{"formula": "BiVO₄", "sg": "C2", "xc": "DFT (PBEsol)", "formation energy [eV per atom]": -1.95}
{"formula": "VMo4Sn", "sg": "Cmmm", "xc": "mBEEF", "calculated band gap [eV]": 0.00}
{"formula": "Ru₂Al₃", "sg": "I4/mmm", "case": "As(Al) defect (next to 9 Al and 5 Ru), 1 in 27", "xc": "vdW-DF-cx", "remark": "doubtful: it includes the strain energy of another functional's geometry", "substitution energy [eV]": 0.38}
{"formula": "CoO2", "sg": "R-3m", "case": "sheet, 1 layer", "xc": "HSE06+D3(BJ)", "largest spin moment on one atom [μB]": 1.083}